Computed values

## InGa2As2Bi (P3m1)
PET-OMAD-S (machine-learned potential) results
softest optical mode frequency at q = 0 (negative if unstable): 32.45 cm⁻¹

## ordered TiS0.5Se1.5, 2D form
PBE results
mean density of states in a window of roughly ±0.2 eV centred on EF: 0.220 states/eV per atom

## ZrWSi4 (Amm2)
PBE results
density: 6.943 g/cc
average nearest-neighbor distance ⟨dNN⟩: 2.595 Å
a-axis lattice constant: 3.909 Å
unit-cell parameter b: 3.478 Å
cell length c: 13.63 Å
⟨dNN⟩ (Zr site, 10-fold coordination): 2.804 Å

## ordered W0.75Mo0.25S2 (P-6m2)
GFN1-xTB (tight binding) results
remark: doubtful: it relaxed to a cell whose proportions differ from the given one's by over 8%
C13: 13.78 GPa
C33: 84.76 GPa
C44: 11.04 GPa
Poisson's ratio νH in the Hill approximation: 0.265

## HfSSe (P3m1), biaxially strained by +3% in the (0001) plane
r²SCAN+D3(BJ)-ATM results
cell volume per atom: 25.1 Å3/atom

## In2GaAs3 (I-4m2)
PET-OMAD-S (machine-learned potential) results
formation energy from the elements: -0.22 eV atom⁻¹

## ordered W0.75Mo0.25SSe (Pm)
r²SCAN+rVV10 results
calculated VBM–CBM gap: 0.83 eV

## Sc2Ge2Se5 (P-3m1)
LDA results
cell volume per atom: 22.2 Å3/atom